the manganese tin bromide MnSnBr4 (P21212, orthorhombic) was studied in r2SCAN+U+rVV10, where its density equals 4.50 g/cm³ and its energy above competing phases equals 60 meV/atom.

KCN (potassium cyanide) (Imm2, orthorhombic) was studied in r2SCAN+rVV10, where its density equals 1.64 g/cm³, its energy above competing phases equals 147 meV/atom and its cohesive energy equals 4.86 eV/atom. Measurements on KCN (cubic, Fm-3m) find a density of 1.52 g/cm³ (298 K).

the cesium calcium antimonide Cs4CaSb2 (R-3m, rhombohedral) was studied in PBE, where its density equals 3.06 g/cm³, its energy above competing phases equals 168 meV/atom and its cohesive energy equals 1.86 eV/atom.

Within r²SCAN, the K-Na-Ca-Sn compound KNaCaSn (P-3m1, trigonal) is found to have a density of 2.52 g/cm³, an energy above competing phases of 50 meV/atom and a cohesive energy of 2.17 eV/atom.

Within r²SCAN, the U-Sc-Zr-Pt compound USc2Zr2Pt5 (Cmcm, orthorhombic) is found to have a density of 12.58 g/cm³, an energy above competing phases of 15 meV/atom, a cohesive energy of 6.49 eV/atom and a states at Fermi level of 0.73 per eV per atom.

Within r2SCAN+rVV10, KBF2(OH)2 (C2/c, monoclinic) is found to have a density of 2.31 g/cm³, an energy above competing phases of 32 meV/atom and a cohesive energy of 4.68 eV/atom.

Within r²SCAN, the yttrium iridium boride YIr3B2 (P6/mmm, hexagonal) is found to have a density of 14.23 g/cm³, a cohesive energy of 7.07 eV/atom and a states at Fermi level of 0.30 per eV per atom.

PbGeO3 (lead metagermanate) (R-3, rhombohedral) was studied in r2SCAN+rVV10, where its density equals 7.25 g/cm³, its energy above competing phases equals -16 meV/atom and its cohesive energy equals 4.83 eV/atom. In experiments on PbGeO3 (phase not stated), the density is 6.54 g/cm³ (single crystal).

Co3V2O8 (Cmce) was studied in r2SCAN+U+rVV10, where its density equals 4.75 g/cm³ and its energy above competing phases equals -29 meV/atom. Experiment gives it a density of 4.7 g/cm³ (orthorhombic).

LaSI (lanthanum sulfoiodide) (R-3m, rhombohedral) was studied in r²SCAN, where its density equals 4.49 g/cm³, its energy above competing phases equals -42 meV/atom and its cohesive energy equals 4.94 eV/atom. When LaSI (orthorhombic, Pbca) is measured, the density is 5.18 g/cm³ (X-ray density).

Within r²SCAN, IrPt2B2 (P63/mmc) is found to have a density of 16.74 g/cm³, a cohesive energy of 6.41 eV/atom and a states at Fermi level of 0.33 per eV per atom.

the gadolinium platinum arsenide GdPtAs (P63/mmc, hexagonal) was studied in r²SCAN, where its density equals 11.47 g/cm³, its energy above competing phases equals -53 meV/atom, its cohesive energy equals 5.55 eV/atom and its states at Fermi level equals 0.19 per eV per atom.

Within r2SCAN+U, Mn3VO6 (Ia-3) is found to have a density of 4.89 g/cm³ and a states at Fermi level of 0.047 per eV per atom.

AsN4S4F5 (P21/m, monoclinic) was studied in r2SCAN+D4, where its density equals 2.68 g/cm³ and its energy above competing phases equals 274 meV/atom.

Within r2SCAN+U, BaFe2O4 (barium monoferrite) (I-4, tetragonal) is found to have a density of 4.30 g/cm³ and an energy above competing phases of 50 meV/atom. Experimentally, BaFe2O4 (hexagonal, P63/mmc) has a density of 4.78 g/cm³ (298 K, X-ray).

MnHPO4 (C2/c) was studied in r2SCAN+U, where its density equals 3.32 g/cm³ and its energy above competing phases equals 7 meV/atom.